4H-ZnS, started as P63mc (form 2) by PET-OMAD-S (machine-learned potential) → E − E(P63mc, form 1) 0.76 meV atom⁻¹